compound	functional	remark	reaction barrier referenced to the separately adsorbed reactants [eV]
step in which adsorbed HCOOH and adsorbed I react to give adsorbed HCOO and adsorbed HI on Mo(110)	r²SCAN+rVV10//rev-vdW-DF2	the same calculation in rev-vdW-DF2 missed its lab check; the top lies below the separated reactants or products	1.41